DFT results

Heusler Cu₂TiIn was studied in DFT-r2SCAN, where its bulk modulus equals 135 GPa.